Computed values

- unsupported 6-cation-layer HfO2 (-111) slab cleaved from the monoclinic P21/c phase, surface loading of 2 H2O for every 44 Å² of each face: r2SCAN+rVV10 (remark: not checked against measurements) average nearest-neighbour bond length in cation plane 1 counted inwards from the surface (mean of upper and lower faces) 2.128 Å, average nearest-neighbour bond length in cation plane 2 counted inwards from the surface (mean of upper and lower faces) 2.124 Å, average nearest-neighbour bond length in cation plane 3 counted inwards from the surface (mean of upper and lower faces) 2.123 Å